At the rev-vdW-DF2 level, monoclinic Hf₃ZrSe₁₂ (space group Cm, No. 8) (remark: doubtful: it includes the strain energy of another functional's geometry) shows a ΔE_mix vs. P21/m HfSe₃ and P21/m ZrSe₃ of 0.085 meV/atom.